Computed values

| crystal | space group | system | theory | remark | result |
|---|---|---|---|---|---|
| hydroxyl-covered monoclinic HfO₂(1̄11) with OH densities of 2.3 nm⁻² (terminal) and 2.3 nm⁻² (bridging) | - | Mo atom (in F4HMoO; bonded to 4 F and O, and to 2 O of the surface) of the adsorbed product of the step O-MoF5* + H2O → O-MoF4(OH)* + HF (earlier: MoF6 binds at O-H and loses F as HF), adsorbate coverage of 0.76 per nm² | r2SCAN on r2SCAN+rVV10 geometries | the product may have lower forms | Bader effective charge of molybdenum in the ground state 2.94 e |
| titanium trialuminide | I4/mmm, No. 139 | Mo substitutional on Al, lowest-energy inequivalent site | r2SCAN meta-GGA | - | QTAIM atomic charge q(Mo) -1.04 e; atomic magnetic moment of molybdenum 0.0 Bohr magnetons; relaxation volume ΔV_rel -0.3 Å^3; d_min(Mo-Ti) 2.73 Å; d_min(Mo-Al) 2.85 Å |
| bare Mo(110) | - | surface Mo atom (bonded to 10 Mo, and to Cl and Si of the adsorbate; 0.2 Å above the adsorbate-free surface's top heavy atom; one of 2 alike) beside reacted Si(nPr)Cl3 (split into C3H7Si (on Mo) and 3 × Cl (on Mo)), coverage 0.89 per nm² | r2SCAN on r2SCAN+rVV10 geometries | other products may be lower | Bader effective charge of molybdenum in the ground state 0.27 e; Q_Bader of Mo (final state, incl. core-hole charge) -0.18 e |
| O-precovered Ru(0001) (0.25 ML, hcp sites, 2×2) | - | Mo atom (in Cl3MoO; bonded to O and 3 Cl, and to O and Ru of the surface) of reacted MoOCl4 (split into Cl3MoO (on O and Ru) and Cl (on Ru)), adsorbate coverage of 0.99 per nm² | r2SCAN on r2SCAN+rVV10 geometries | other products may be lower | Bader effective charge of molybdenum in the ground state 1.97 e; Q_Bader of Mo (final state, incl. core-hole charge) 1.56 e; change in adsorbate Bader electron population from the ground state to the core-hole state (overestimates electron transfer) 1.12 |
| Mo substituted at the Ta position in non-crystalline Ta₇₅Si₂₅ | - | avg. over sites | r2SCAN meta-GGA | a learned potential made the glass | electrons lost by Mo according to Bader charge analysis -0.33 e; Bader atomic volume of Mo 17.2 Å^3; local moment on the Mo atom 0.0 Bohr magnetons; first-neighbour distance of the Mo atom 2.45 Å |
| bare GaAs(110) | - | Mo atom (bonded to 2 O and 2 Cl, and to As of the surface) of intact adsorbed MoO2Cl2, coverage 0.74 per nm² | r2SCAN on r2SCAN+rVV10 geometries | - | Bader effective charge of molybdenum in the ground state 2.31 e |
| Mo substituted at the Nb position in non-crystalline NbN | - | avg. over sites | r2SCAN meta-GGA | a learned potential made the glass | electrons lost by Mo according to Bader charge analysis 1.11 e; Bader atomic volume of Mo 13.8 Å^3; local moment on the Mo atom 0.0 Bohr magnetons; first-neighbour distance of the Mo atom 2.11 Å |
| bare NiAl(110) | - | Mo atom (bonded to O and 4 Cl, and to Ni of the surface) of intact adsorbed MoOCl4, coverage 1.08 per nm² | r2SCAN on r2SCAN+rVV10 geometries | may be in another magnetic state; at best metastable, as a reacted form is lower | Bader effective charge of molybdenum in the ground state 1.78 e; Q_Bader of Mo (final state, incl. core-hole charge) 1.35 e; change in adsorbate Bader electron population from the ground state to the core-hole state (overestimates electron transfer) 1.21 |
| hydroxylated (111)-oriented MgO slab with 13.1 bridged OH groups per nm² | - | Mo atom (in ClMoO2; bonded to 2 O and Cl, and to 3 O of the surface) of the adsorbed product of the step O-H* + MoO2Cl2 → O-MoO2Cl* + HCl, adsorbate coverage of 1.09 per nm² | r2SCAN on r2SCAN+rVV10 geometries | the product may have lower forms | Bader effective charge of molybdenum in the ground state 2.62 e |
| bare NiSi(010), in the setting Pnma, whose b is the shortest axis | - | Mo atom (in Cl3MoO; bonded to O and 3 Cl, and to Si of the surface) of reacted MoOCl4 (split into Cl3MoO (on Ni and Si) and Cl (on Si)), coverage 0.89 per nm² | r2SCAN on r2SCAN+rVV10 geometries | the thin slab distorts; the surface is metastable, as it has a lower form; other products may be lower | Bader effective charge of molybdenum in the ground state 1.47 e; Q_Bader of Mo (final state, incl. core-hole charge) 1.05 e; change in adsorbate Bader electron population from the ground state to the core-hole state (overestimates electron transfer) 1.23 |
| rhodium metal | Fm3̄m, No. 225 | vacancy-mediated Mo diffusion, on the Rh sublattice, in a pair with one Rh vacancy | r2SCAN meta-GGA | - | Bader atomic charge of molybdenum in the transition-state configuration 1.08 e; Mo magnetic moment at the saddle point 0.0 Bohr magnetons; relaxation volume at the saddle point -1.2 Å^3; d_min(Mo-Rh) at the TS 2.43 Å |
| Mo on W's site in amorphous W50Si20N30 | - | mean over sites | r2SCAN meta-GGA | a learned potential made the glass | electrons lost by Mo according to Bader charge analysis 0.89 e; Bader atomic volume of Mo 13.8 Å^3; local moment on the Mo atom 0.0 Bohr magnetons; first-neighbour distance of the Mo atom 2.04 Å |
| an extra Mo atom in amorphous SiO2 | - | charge +1, mean over cells | r2SCAN meta-GGA | a learned potential made the glass | Bader charge of molybdenum (Mo) at the saddle point of the diffusion hop 0.95 e; M_tot (migration transition state) 4 Bohr magnetons; closest-atom distance from Mo in the transition-state configuration for migration 2.29 Å; strain energy of the glass at the transition state of migration 1.34 eV |
| a-SiO₂ with F coverage of 4.1 nm⁻² | - | Mo atom (in Cl3MoO; bonded to O and 3 Cl, and to O of the surface) of reacted MoOCl4 (split into Cl3MoO (on O) and Cl (on Si)), adsorbate coverage of 0.69 per nm² | r2SCAN on r2SCAN+rVV10 geometries | one small patch, and a learned potential made the glass; the surface is metastable, as it has a lower form; other products may be lower; less sure, as electrons probably drifted into a level that the hole pulls down | Q_Bader of Mo (final state, incl. core-hole charge) 2.14 e; change in adsorbate Bader electron population from the ground state to the core-hole state (overestimates electron transfer) 0.33 |
| adsorbate-free Cu(111) | - | Mo atom (bonded to 5 Cl, and to 3 Cu of the surface) of intact adsorbed MoCl5, adsorbate coverage of 1.14 per nm² | r2SCAN on r2SCAN+rVV10 geometries | - | Bader effective charge of molybdenum in the ground state 1.51 e; ground-state spin moment localized on Mo 2.26 Bohr magnetons |
| bare a-InGaZnO₄ | - | Mo atom (bonded to 6 F, and to O of the surface) of intact adsorbed MoF6, adsorbate coverage of 0.86 per nm² | r2SCAN on r2SCAN+rVV10 geometries | one small patch, and a learned potential made the glass; partly dissociated, with a bond stretched by over 18%; a bond of the surface opens | Bader effective charge of molybdenum in the ground state 3.07 e |